Al<sub>2</sub>PbGeI<sub>2</sub>, point defect Sn<sub>Ge</sub> in a sheet, on 1 of 4 sublattice sites
functional: DFT-PBEsol
remark: doubtful
workfunction: 4.04 eV

Co2GaAs, (001) film, about 9 Å thick (on the ordered crystal's own axes), with Fe for the outermost Co
functional: DFT-PBEsol
workfunction: 4.38 eV

NaFeO<sub>2</sub> (#166), (11-20) facet, 7.1-Å-thick slab
functional: RPBE
workfunction: 2.99 eV

Ag, film with its surfaces parallel to the (001) planes, thickness of about 10 Å, with substitution of the outermost Ag by Fe
functional: DFT (r2SCAN)
workfunction: 4.32 eV

Hf2TiC2O (I4/mmm), (110) surface, 6.8 Å film
functional: WC
workfunction: 2.99 eV

beta-Sn, (110) facet, 8.4-Å-thick slab
functional: DFT-PBE
workfunction: 4.35 eV
measured: Sn (β, tetragonal, I41/amd): work function = 4.38 eV (photoelectric)

LaGa<sub>2</sub> (#74), (001) facet, 4.2-Å-thick slab
functional: r²SCAN+D3(BJ)
workfunction: 2.88 eV

NbTiGe<sub>2</sub> (#65), (010) facet, 7.2-Å-thick slab
functional: DFT-PBE
workfunction: 3.94 eV

TiIrO<sub>4</sub> (#65), (100) facet, 9.6-Å-thick slab
functional: rev-vdW-DF2+U
workfunction: 6.15 eV

SrZn<sub>2</sub>Ag (#123), (110) facet, 4.9-Å-thick slab
functional: DFT-PBEsol
workfunction: 3.11 eV

V<sub>3</sub>GeN (#63), (110) facet, 11.5-Å-thick slab
functional: DFT-PBEsol
workfunction: 3.89 eV

RuNiSi<sub>2</sub> (#4), (001) facet, 9.1-Å-thick slab
functional: DFT-PBE
workfunction: 4.36 eV

Ni<sub>3</sub>In (#221), (111) facet, 6.5-Å-thick slab
functional: RPBE
workfunction: 4.28 eV

heazlewoodite (Ni<sub>3</sub>S<sub>2</sub>), (0001) facet, 9.3-Å-thick slab
functional: DFT (r2SCAN)
workfunction: 5.34 eV

MnPtSb (#216), (110) facet, 8.8-Å-thick slab
functional: DFT-PBE
workfunction: 4.49 eV

Bi<sub>2</sub>Te<sub>3</sub>, neutral point defect Bi<sub>Te</sub> (6-fold site) in a sheet, supercell size: 35 atoms
functional: DFT-PBEsol
workfunction: 5.22 eV